First-principles data

Compound, Space group, Case, Method, CBM depth below vacuum [eV]
AsCa₂H, "P4/nmm, tetragonal", "(100) surface plane, 8.7 Å film", LDA, 2.07